First-principles data

- sodium lanthanum disulfide in P63/mmc: r²SCAN+rVV10 magnetization M 0.00 μ_B/atom
- Zn2PtPdSb2 in P-4m2: r²SCAN magnetization M 0.00 μ_B/atom
- NaTlPbO2 in C2/m: r²SCAN+rVV10 magnetization M 0.00 μ_B/atom
- SrPtAs in P63/mmc: r²SCAN+rVV10 magnetization M 0.00 μ_B/atom
- half-Heusler IrNbGe: r²SCAN magnetization M 0.00 μ_B/atom
- K4La7Cl25 in Pm: HSEsol magnetization M 0.00 μ_B/atom
- Mn2O4H in C2/m: r²SCAN+U magnetization M 0.00 μ_B/atom
- potassium manganate(VII) in I41/a: r²SCAN magnetization M 0.00 μ_B/atom
- Mo2Cu3Cl9 in Cm: r²SCAN magnetization M 0.43 μ_B/atom
- PaTlF6 in Cmme: r²SCAN magnetization M 0.00 μ_B/atom
- Re3P in C2/m: GGA-PBE magnetization M 0.00 μ_B/atom
- PtIBr in P3m1: r²SCAN+D4 magnetization M 0.00 μ_B/atom
- LaNaFr2Cl6 in Fm-3m: r²SCAN0 magnetization M 0.00 μ_B/atom
- ReTa3 in Pm-3n: r²SCAN magnetization M 0.00 μ_B/atom
- WSnBa2O6 in R3: r²SCANh magnetization M 0.00 μ_B/atom
- TaSCl in P31m: r²SCAN+rVV10 magnetization M 0.00 μ_B/atom
- lutetium orthothiophosphate in P21/c: r²SCAN+rVV10 magnetization M 0.00 μ_B/atom
- EuPdTe in P63/mmc: GGA-PBE magnetization M 2.33 μ_B/atom
- FeMnF6 in C2: r²SCAN+U magnetization M 0.00 μ_B/atom
- Sc2Nb3Si4 in P21/c: r²SCAN magnetization M 0.00 μ_B/atom
- Ba7Se2Cl10 in C2/m: GGA-PBE magnetization M 0.00 μ_B/atom
- ScSbSe3 in Pnma: r²SCAN+rVV10 magnetization M 0.00 μ_B/atom
- CsSb2F7 in C2/c: r²SCAN magnetization M 0.00 μ_B/atom
- potassium bisulfide in P21/m: r²SCANh magnetization M 0.00 μ_B/atom